{"compound": "zinc-blende gallium arsenide", "system": "Ta at the Ga position, net charge +2 e", "method": "r2SCAN", "displacement of Ta from the lattice site [Å]": 0.00}